InGaZnO4 (amorphous, low density, 5.24 g/cm³), Zn atom (bonded to 4 O at 1.86 to 2.39 Å), undefected host, quenched structure no. 1 / HSE06 on r2SCAN geometries (remark: such values missed their lab check; a learned potential made the glass) / quadrupole coupling C_Q of ⁶⁷Zn 41.9 MHz